Task: estimate the WC+SOC result for L12 TiPd₃ (uniaxially strained by -3.6% along [111], zero transverse strain).
Answer: mean density of states in a window of roughly ±0.2 eV centred on E_F 0.553 states/eV per atom and average band velocity magnitude at E_F 2.129 10⁵ m/s

Task: estimate the r2SCAN meta-GGA result for Pb₂SiC [R3m] (at p = 1.5 GPa).
Answer: mean density of states in a window of roughly ±0.2 eV centred on E_F 0.284 states/eV per atom

Task: estimate the HSE06 hybrid DFT result for a nanosheet of WTiSeS₃.
Answer: mean density of states in a window of roughly ±0.2 eV centred on E_F 0.249 states/eV per atom

Q: What does r2SCAN meta-GGA give for FeZrPb [Ima2]?
A: The mean density of states in a window of roughly ±0.2 eV centred on E_F is 0.716 states/eV per atom.

Q: What does r2SCAN meta-GGA give for Ti2V2SiGe [I4mm] (on the lattice of Hf2V2SiGe)?
A: The mean density of states in a window of roughly ±0.2 eV centred on E_F is 0.584 states/eV per atom.

Task: estimate the r2SCAN meta-GGA result for Li₄Zn₃ [P6/mmm].
Answer: mean density of states in a window of roughly ±0.2 eV centred on E_F 0.313 states/eV per atom and energy difference ΔE with respect to the I4/mmm phase -53.87 meV/atom

Task: estimate the HSE06 hybrid DFT result for Zr₂ZnAl [P4/mmm].
Answer: mean density of states in a window of roughly ±0.2 eV centred on E_F 0.598 states/eV per atom and average band velocity magnitude at E_F 5.107 10⁵ m/s

Q: What does LAK give for Zr₂CoNi [Amm2]?
A: The mean density of states in a window of roughly ±0.2 eV centred on E_F is 0.829 states/eV per atom and the average band velocity magnitude at E_F is 2.910 10⁵ m/s.